Calculated properties

We ran r2SCAN+U on Mn2TiO4 (P4322) and found that its energy of the lowest non-altermagnetic order relative to the lowest altermagnetic order is -7.0 meV per magnetic atom.
We ran r2SCAN+U on orthorhombic Ba3VO6 (Cmc21) and found that its energy of the lowest non-altermagnetic order relative to the lowest altermagnetic order is -3.1 meV per magnetic atom.
When monoclinic NiGeO2 (P21) is calculated with r2SCAN+U, the energy of the lowest non-altermagnetic order relative to the lowest altermagnetic order is -6.4 meV per magnetic atom.
When orthorhombic Ca5V3O12 (Pnma) is calculated with DFT-r2SCAN, the energy of the lowest non-altermagnetic order relative to the lowest altermagnetic order is -0.3 meV per magnetic atom.
When tetragonal CuCrTeO6 (P42nm) is calculated with r2SCAN+U, the energy of the lowest non-altermagnetic order relative to the lowest altermagnetic order is -36.7 meV per magnetic atom.
We ran r2SCAN+U on wurtzite cobalt(II) oxide (P63mc) and found that its energy of the lowest non-altermagnetic order relative to the lowest altermagnetic order is -34.0 meV per magnetic atom.
We ran DFT-r2SCAN on Fe8Si (I4/mmm) and found that its energy of the lowest non-altermagnetic order relative to the lowest altermagnetic order is -284.8 meV per magnetic atom.
When monoclinic Ni3(PO4)(P2O7) (P21/c) is calculated with r2SCAN+U, the energy of the lowest non-altermagnetic order relative to the lowest altermagnetic order is -6.1 meV per magnetic atom.
We ran DFT-r2SCAN on Ho2V2O7 pyrochlore and found that its energy of the lowest non-altermagnetic order relative to the lowest altermagnetic order is -16.7 meV per magnetic atom.
We ran DFT-r2SCAN on pyrochlore Mn2In2O7 and found that its energy of the lowest non-altermagnetic order relative to the lowest altermagnetic order is -25.2 meV per magnetic atom.
When monoclinic Ni6(P3O10)(P2O7)2 (P21/m) is calculated with r2SCAN+U, the energy of the lowest non-altermagnetic order relative to the lowest altermagnetic order is -0.4 meV per magnetic atom.
We ran r2SCAN+U on sarcopside-type nickel phosphate and found that its energy of the lowest non-altermagnetic order relative to the lowest altermagnetic order is 0.0 meV per magnetic atom.
When SrLaZnRuO6 (Pc) is calculated with DFT-r2SCAN, the energy of the lowest non-altermagnetic order relative to the lowest altermagnetic order is -2.0 meV per magnetic atom.
When Ce2AlVO6 (P21/c) is calculated with r2SCAN+U, the energy of the lowest non-altermagnetic order relative to the lowest altermagnetic order is -4.0 meV per magnetic atom.
When eta-W3Co3N is calculated with DFT-r2SCAN, the energy of the lowest non-altermagnetic order relative to the lowest altermagnetic order is -96.8 meV per magnetic atom.
When monoclinic vanadium sesquioxide is calculated with r2SCAN+U, the energy of the lowest non-altermagnetic order relative to the lowest altermagnetic order is -15.9 meV per magnetic atom.
When cubic GeV4Se4S4 (F-43m) is calculated with DFT-r2SCAN, the energy of the lowest non-altermagnetic order relative to the lowest altermagnetic order is -9.4 meV per magnetic atom.